{"compound": "indium gallium nitride In2GaN3", "space_group": "P3m1, No. 156", "method": "PBEsol", "lattice constant a [Å]": 3.411, "lattice constant c [Å]": 16.71}